RbUO₃Cl (P2₁/m, monoclinic) by hybrid DFT (HSE06) → calculated VBM–CBM gap 3.81 eV
V₂MoSe₆ (P6̄m2, hexagonal), uniaxial strain ε = -1% along [112̄0] by rev-vdW-DF2 → calculated VBM–CBM gap 0.00 eV